formula; space group; case; functional; lowest ω_opt(Γ) (< 0 if imaginary) [cm⁻¹]
MnIr2; Cmmm; +3.6% uniaxial strain along [010], other dimensions held; GGA-PBEsol; 94.75
hexagonal titanium rhodium phosphide TiRhP; P-62m; -; GGA-PBEsol; 104.0